Computed values

Compound, System, Theory, Remark, Result
F/α-cristobalite SiO2(101) at a coverage of 4.9 nm⁻², "etch step (*O)SiF3 + HF(g) → *OH + SiF4(g) (HF breaking the last Si-O back bond; once the site has reacted with 2 HF), simulation cell of 1.63 nm²", HSE06-D3(BJ)//r²SCAN+rVV10, -, "calculated gap of the thin slab with its surface states (before the step) 8.10 eV; highest occupied level of the slab (before the step, relative to vacuum) -10.12 eV; lowest unoccupied level of the slab (before the step, relative to vacuum) -2.02 eV; calculated gap of the thin slab with its surface states (at the transition state) 8.06 eV; calculated gap of the thin slab with its surface states (after the step, with any gaseous product gone) 8.00 eV; highest occupied level of the slab (after the step, with any gaseous product gone, relative to vacuum) -10.08 eV"
"amorphous Si3N4 with F and NH surface densities of 4.3 and 4.3 nm⁻², respectively", "etch step (*N)2SiF2 + HF(g) + NH3(g) → (*N)SiF3 + *NH + NH3(g) (HF breaking the Si-N back bond, with NH3 as the proton's relay; once the site has reacted with 1 HF), at the silicon atom that originally has 1.58 and 1.58 Å Si-F bonds and 1.72 and 1.74 Å Si-N bonds, losing the 1.72 Å bond, 1.16 nm² per cell", HSE06-D3(BJ)//r²SCAN+rVV10, "its edge-sharing tetrahedra may be unusually reactive; one patch of a glass that a learned potential made; one site of one small amorphous model; the surface is metastable, as it has a lower form", "calculated gap of the thin slab with its surface states (after the step, with any gaseous product gone) 5.08 eV; highest occupied level of the slab (after the step, with any gaseous product gone, relative to vacuum) -6.74 eV; lowest unoccupied level of the slab (after the step, with any gaseous product gone, relative to vacuum) -1.67 eV"
Cl-terminated Si(100)-(2×1) (one Cl per dimer atom), "etch step (*Si)2(*SiCl)Si• + FNO(g) → (*Si)2(*SiCl)SiF + NO(g) (the dangling bond taking F from FNO), simulation cell of 1.18 nm²", HSE06-D3(BJ)//r²SCAN+rVV10, "its k-points omit Γ, so the gap may be too wide", "calculated gap of the thin slab with its surface states (before the step) 1.48 eV; highest occupied level of the slab (before the step, relative to vacuum) -6.32 eV; lowest unoccupied level of the slab (before the step, relative to vacuum) -4.84 eV; calculated gap of the thin slab with its surface states (after the step, with any gaseous product gone) 1.95 eV; highest occupied level of the slab (after the step, with any gaseous product gone, relative to vacuum) -6.61 eV; lowest unoccupied level of the slab (after the step, with any gaseous product gone, relative to vacuum) -4.66 eV"
"Ge(111), with one H on each top Ge atom", "etch step (*Ge)2GeF2 + HF(g) + NH3(g) → (*Ge)GeF3 + *GeH + NH3(g) (HF breaking the Ge-Ge back bond, with NH3 as the proton's relay; once the site has reacted with 1 HF), 1.25 nm² cell", HSE06-D3(BJ)//r²SCAN+rVV10, "its k-points omit Γ, so the gap may be too wide", "calculated gap of the thin slab with its surface states (before the step) 1.89 eV; highest occupied level of the slab (before the step, relative to vacuum) -5.38 eV; lowest unoccupied level of the slab (before the step, relative to vacuum) -3.49 eV; calculated gap of the thin slab with its surface states (after the step, with any gaseous product gone) 1.84 eV; highest occupied level of the slab (after the step, with any gaseous product gone, relative to vacuum) -5.65 eV; lowest unoccupied level of the slab (after the step, with any gaseous product gone, relative to vacuum) -3.81 eV"